With r2SCAN meta-GGA, we obtain for NaHg2IO6 (R-3) an effective mass of electrons of 0.32 m₀.

Calculations on Sr2AgCuF8 (P-1) with r2SCAN meta-GGA yield an effective mass of electrons of 23.00 m₀.

Calculations on Sn3BrF5 (P21/c) with r2SCAN meta-GGA yield an effective mass of electrons of 0.85 m₀.

Calculations on ordered BBr2Cl (Pm) with r²SCAN+rVV10 yield an effective mass of electrons of 2.70 m₀.

With r2SCAN meta-GGA, we obtain for BaSc2O(BO3)2 (R32) an effective mass of electrons of 0.66 m₀.

Calculations on ordered SrBr0.5Cl1.5 (Amm2) with r²SCAN+rVV10 yield an effective mass of electrons of 0.45 m₀.

With r2SCAN meta-GGA, we obtain for CrCmPoO6 (P-31c) an effective mass of electrons of 1.80 m₀.

With r²SCAN+rVV10, we obtain for FrUSe3 (Pm-3m) an effective mass of electrons of 3.80 m₀.